CsMnAs [P4/nmm], neutral cesium monovacancy (V(Cs)), supercell of 24 atoms by LDA (remark: doubtful: this method may have relaxed the cell to another structure than the given one) => electronic density of states near the Fermi level (within about 0.4 eV) 0.637 states/eV per atom
Ta4NbVN6 [P-6] by optB86b-vdW => electronic density of states near the Fermi level (within about 0.4 eV) 0.183 states/eV per atom